Computed values

formula & space group & method & electron DOS effective mass [m_e] & effective density of states in the conduction band at 300 K [cm^-3] & E_CB2 − E_CB1 [eV] & hole effective mass [m_e] & DOS effective mass m*_DOS (holes) [m_e] & 300 K effective density of valence-band states NV [cm^-3] \\
\hline
lithium hexathiohypodiphosphate (Li4P2S6) & P-3m1, #164 & r2SCAN & 1.5 & 4.7e+19 & 0.01 & 0.81 & 1.3 & 3.6e+19 \\